According to PBEsol, Fe2CoNi [P4/mmm] has a net spin moment of 1.78 μB/atom.

At the HSE06@PBE level, TlGaSeTe [Fmmm] shows a calculated direct band gap of 0.639 eV.

According to PBE0, Li$_{3}$BiTe$_{3}$ [#161] has a calculated energy gap of 2.84 eV.

At the PBE level, Fe$_{2}$Cu$_{2}$InAl [#187] (at 10 GPa) shows a net spin moment of 0.70 μB/atom.

According to PBE+D3(BJ), CuSbPCl [#156] (-0.75% biaxial strain in the (0001) plane) has a cell length a of 3.694 Å, a unit cell dimension c of 6.839 Å, a density of 5.172 g cm⁻³, a mean nearest-neighbour (NN) spacing of 2.536 Å, a minimum first-shell distance around Sb of 2.630 Å and a largest Sb–ligand distance in the first coordination shell of 2.845 Å.

At the HSE06@PBE level, GeSi7C8 [P3m1] (-2.25% uniaxial strain along [0001], other dimensions held) shows a calculated direct band gap of 4.329 eV.

At the r²SCAN level, ZrSn$_{2}$PtSe$_{8}$ [#12] (on the lattice of ZrSn2PtS8) (remark: doubtful: the gap is so narrow that the bands may be crossed or inverted) shows a calculated direct band gap of 0.138 eV.

According to PET-OMAD-S (machine-learned potential), Hf$_{2}$Zr$_{3}$VN$_{6}$ [#156] has a formation enthalpy of -1.75 eV per atom.